## process that consumes Mo(PF₃)₆(g), 2 SiCl₄(g) and 4 H₂(g) to deposit MoSi₂(s) and evolve 6 PF₃(g) and 8 HCl(g)
ωB97M-V with measured sublimation enthalpies and rev-vdW-DF2's formation energy of the solid results
remark: this method missed its lab check
ΔH(298 K) of reaction: 6.92 eV

## bare Cu(111), reaction Ru(EtCp)2 → Ru(EtCp)* + EtCp* (Ru(EtCp)2 = bis(ethylcyclopentadienyl)ruthenium) at a full inhibitor layer of pyridine (bound by pyridine → C5H4N* + ½ H2; 4.7 per nm²), 1.48 nm² cell, gas at 10 Pa
transition-state theory on r2SCAN+rVV10 results
remark: not checked against measurements; a surface atom is drawn up, over an unknown barrier; from a constrained structure, not a true saddle; with estimated vibrations
log10 of the prefactor of the reaction from the adsorbed state in s⁻¹ at 250 °C: 13.9
log10(k/s⁻¹) from the adsorbed state at 250 °C: -26.6

## bare wurtzite ZnO(10-10), ordered monolayer of the thiol C4H10S (R-SH → RS* + H*, R = butyl, H* on a surface anion)
BEEF-vdW on rev-vdW-DF2 geometries results
remark: not checked against measurements; a small difference, which magnifies errors
reaction energy per additional molecule as coverage goes from 2.98 to 3.98 nm⁻² (negative if favourable): -2.0 eV
reaction energy per additional molecule as coverage goes from 3.98 to 4.47 nm⁻² (negative if favourable): -1.0 eV

## gas-phase reaction AlH2I → AlHI + H
PBE0-D3(BJ) results
Al-L bond length in the reactant (L = leaving ligand, bound through H): 1.575 angstrom
total WMBO to the leaving ligand: 0.90
relaxed force constant of the dissociating bond: 219 N/m
net charge on the dissociating ligand in the undissociated reactant from Bader analysis: -0.72 e
De (frozen fragment geometries): 338 kJ mol⁻¹